At the r²SCAN+rVV10 level, the reaction Zr(NH2)2* + 2 F* → ZrF2(NH2)2(g) at the added Zr atom (originally bonded to 6 F) on (100) surface of β-ZrF4 with one ZrF4 unit added (surface area of 1.54 nm² per cell) (remark: not checked against measurements; a state may be metastable) shows a desorption energy of the volatile etch product of 3.08 eV.
According to r²SCAN+rVV10, the reaction Zr(hfac)* + 3 F* → Zr vacancy + ZrF3(hfac)(g) at a top Zr atom (originally bonded to 6 F; already out on the surface, 6.4 Å from its lattice site) on fluorinated (-111) surface of monoclinic ZrO2 with 18.0 F atoms per nm² (1.33 nm² supercell with the surface rebuilt) (remark: not checked against measurements; the surface has many rebuilt forms, and lower ones may exist; the surface is metastable, as it has a lower form) has a desorption energy of the volatile etch product of 3.03 eV.
At the RPBE//r²SCAN+rVV10 level, the reaction Al(CF3COO)* + 2 F* → Al vacancy + AlF2(CF3COO)(g) at a top Al atom (originally bonded to 3 F and 3 O) on fluorinated α-Al2O3(0001) with 10.2 F/nm² (1.37 nm² supercell with the surface rebuilt) (remark: not checked against measurements; the surface has many rebuilt forms, and lower ones may exist) shows a desorption energy of the volatile etch product of 3.23 eV.
According to rev-vdW-DF2//r²SCAN+rVV10, the reaction Al(HCOO)3* → Al vacancy + Al(HCOO)3(g) at a top Al atom (originally bonded to 6 F) on α-AlF3(01-12), six-coordinated site (surface area of 1.92 nm² per cell) (remark: not checked against measurements; a state may be metastable) has a desorption energy of the volatile etch product of 5.61 eV.